DFT results

1. Nb2Pd9Al (No. 123): r²SCAN electrons per atom (filled shells, Nb 4d) 4.0, band centre from the Fermi level (filled shells, Nb 4d) -3.66 eV, electrons per atom (filled shells, Pd 4d) 9.2, band centre from the Fermi level (filled shells, Pd 4d) -3.85 eV, electrons per atom (filled shells, Al 3p) 2.0, band centre from the Fermi level (filled shells, Al 3p) -4.26 eV
2. RbCrVI6 (No. 149): r²SCAN+U+rVV10 electrons per atom (filled shells, Rb 4p) 6.0, band centre from the valence band top (filled shells, Rb 4p) -10.85 eV, electrons per atom (filled shells, Cr 3d) 4.7, band centre from the valence band top (filled shells, Cr 3d) -2.84 eV, electrons per atom (filled shells, V 3d) 3.7, band centre from the valence band top (filled shells, V 3d) -0.81 eV
3. AuInI4 (No. 82): r²SCAN+rVV10 electrons per atom (filled shells, Au 5d) 9.8, band centre from the valence band top (filled shells, Au 5d) -2.44 eV, electrons per atom (filled shells, In 5s) 1.1, band centre from the valence band top (filled shells, In 5s) -6.33 eV, electrons per atom (filled shells, In 5p) 1.6, electrons per atom (filled shells, I 5p) 5.2
4. C3H8N2O6Zn (No. 19): r²SCAN+rVV10 electrons per atom (filled shells, N 2p) 3.8, band centre from the valence band top (filled shells, N 2p) -6.55 eV, electrons per atom (filled shells, H 1s) 0.6, band centre from the valence band top (filled shells, H 1s) -6.62 eV, electrons per atom (filled shells, Zn 3d) 10, band centre from the valence band top (filled shells, Zn 3d) -3.83 eV
5. C4H5ErN2O7S (No. 14): r²SCAN+rVV10 electrons per atom (filled shells, N 2p) 3.6, band centre from the valence band top (filled shells, N 2p) -5.24 eV, electrons per atom (filled shells, H 1s) 0.5, band centre from the valence band top (filled shells, H 1s) -7.44 eV, electrons per atom (filled shells, S 3p) 1.2, band centre from the valence band top (filled shells, S 3p) -7.05 eV
6. ordered Ba1.5Sr1.5Au2 (No. 38): r²SCAN electrons per atom (filled shells, Ba 5p) 6.0, band centre from the Fermi level (filled shells, Ba 5p) -14.32 eV, electrons per atom (filled shells, Au 5d) 9.9, band centre from the Fermi level (filled shells, Au 5d) -4.64 eV
7. NiPS3 (R-3): r²SCAN+rVV10 electrons per atom (filled shells, Ni 3d) 8.5, band centre from the valence band top (filled shells, Ni 3d) -2.20 eV, electrons per atom (filled shells, P 3p) 2.9, electrons per atom (filled shells, S 3p) 4.6, band centre from the valence band top (filled shells, S 3p) -3.18 eV
8. YCoSiN (P4/nmm): r²SCAN electrons per atom (filled shells, N 2p) 4.2, band centre from the Fermi level (filled shells, N 2p) -4.17 eV
9. Mg2B2O5 (No. 1): r²SCAN electrons per atom (filled shells, B 2p) 1.1, band centre from the valence band top (filled shells, B 2p) -4.85 eV, electrons per atom (filled shells, O 2p) 5.2, band centre from the valence band top (filled shells, O 2p) -2.92 eV
10. LuRh3B2 (P6/mmm): r²SCAN electrons per atom (filled shells, B 2p) 2.4, band centre from the Fermi level (filled shells, B 2p) -4.47 eV
11. Pr3ReO8 (No. 14): r²SCAN electrons per atom (filled shells, Pr 5d) 1.2, band centre from the valence band top (filled shells, Pr 5d) -2.19 eV, electrons per atom (filled shells, Re 5d) 3.8, band centre from the valence band top (filled shells, Re 5d) -5.14 eV, electrons per atom (filled shells, O 2p) 4.8, band centre from the valence band top (filled shells, O 2p) -1.99 eV
12. Y4CoBi (No. 14): r²SCAN electrons per atom (filled shells, Y 4d) 2.1, band centre from the Fermi level (filled shells, Y 4d) -1.56 eV, electrons per atom (filled shells, Co 3d) 7.8, band centre from the Fermi level (filled shells, Co 3d) -1.80 eV, electrons per atom (filled shells, Bi 6s) 1.6, band centre from the Fermi level (filled shells, Bi 6s) -11.30 eV
13. Sr3B6O11(OH)2 (No. 2): r²SCAN electrons per atom (filled shells, H 1s) 0.4, band centre from the valence band top (filled shells, H 1s) -6.50 eV, electrons per atom (filled shells, B 2p) 1.1, band centre from the valence band top (filled shells, B 2p) -5.16 eV, electrons per atom (filled shells, O 2p) 5.0, band centre from the valence band top (filled shells, O 2p) -2.95 eV
14. La6IrBr10 (No. 2): r²SCAN+rVV10 electrons per atom (filled shells, La 5d) 1.8, band centre from the valence band top (filled shells, La 5d) -3.30 eV, electrons per atom (filled shells, La 4f) 0.2, band centre from the valence band top (filled shells, La 4f) -3.17 eV, electrons per atom (filled shells, Ir 5d) 7.7, band centre from the valence band top (filled shells, Ir 5d) -3.07 eV
15. NaVCl3 (No. 15): r²SCAN+U electrons per atom (filled shells, V 3d) 3.6, band centre from the valence band top (filled shells, V 3d) -0.83 eV, electrons per atom (filled shells, Cl 3p) 5.6, band centre from the valence band top (filled shells, Cl 3p) -3.60 eV
16. Zr2ZnGa9 (No. 123): r²SCAN electrons per atom (filled shells, Ga 4p) 2.0, band centre from the Fermi level (filled shells, Ga 4p) -4.21 eV
17. Ba3Zn9Ga2 (No. 71): r²SCAN electrons per atom (filled shells, Ga 4p) 3.2, band centre from the Fermi level (filled shells, Ga 4p) -2.95 eV
18. Ni5Ir3 (No. 65): r²SCAN electrons per atom (filled shells, Ni 3d) 8.8, band centre from the Fermi level (filled shells, Ni 3d) -2.13 eV, electrons per atom (filled shells, Ir 5d) 8.0, band centre from the Fermi level (filled shells, Ir 5d) -3.69 eV
19. Ag3Al (No. 146): r²SCAN electrons per atom (filled shells, Ag 4d) 9.8, band centre from the Fermi level (filled shells, Ag 4d) -5.32 eV, electrons per atom (filled shells, Al 3p) 2.8, band centre from the Fermi level (filled shells, Al 3p) -3.67 eV
20. Cs5At2Cl3 (C2/m): r²SCAN+rVV10 electrons per atom (filled shells, Cs 5p) 6.0, band centre from the valence band top (filled shells, Cs 5p) -7.02 eV, electrons per atom (filled shells, At 6p) 5.7, band centre from the valence band top (filled shells, At 6p) -0.35 eV, electrons per atom (filled shells, Cl 3p) 5.8, band centre from the valence band top (filled shells, Cl 3p) -1.25 eV
21. MnInF4 (No. 2): r²SCAN+U electrons per atom (filled shells, Mn 3d) 5.1, band centre from the valence band top (filled shells, Mn 3d) -2.39 eV, electrons per atom (filled shells, In 5s) 0.9, band centre from the valence band top (filled shells, In 5s) -4.04 eV, electrons per atom (filled shells, In 5p) 0.8, band centre from the valence band top (filled shells, In 5p) -4.06 eV
22. ordered AgGa1.5Al1.5 (No. 12): r²SCAN electrons per atom (filled shells, Ag 4d) 9.7, band centre from the Fermi level (filled shells, Ag 4d) -5.78 eV, electrons per atom (filled shells, Ga 4s) 1.2, band centre from the Fermi level (filled shells, Ga 4s) -6.12 eV, electrons per atom (filled shells, Ga 4p) 2.2, band centre from the Fermi level (filled shells, Ga 4p) -4.19 eV
23. LuInO3 (Pnma): r²SCAN electrons per atom (filled shells, In 5p) 0.7, band centre from the valence band top (filled shells, In 5p) -3.00 eV, electrons per atom (filled shells, O 2p) 5.0, band centre from the valence band top (filled shells, O 2p) -1.87 eV
24. C6H6Cl3N3O2 (No. 14): r²SCAN+rVV10 electrons per atom (filled shells, C 2p) 2.4, band centre from the valence band top (filled shells, C 2p) -5.60 eV, electrons per atom (filled shells, H 1s) 0.6, band centre from the valence band top (filled shells, H 1s) -6.70 eV, electrons per atom (filled shells, O 2p) 4.7, band centre from the valence band top (filled shells, O 2p) -2.74 eV